{"formula": "SnAlTe3", "sg": "P-31m", "xc": "rVV10", "volume [Å³/atom]": 33}
{"formula": "In2RhY", "sg": "Cmcm", "case": "(100)-plane biaxial strain: +1.6%", "xc": "LDA", "volume [Å³/atom]": 21}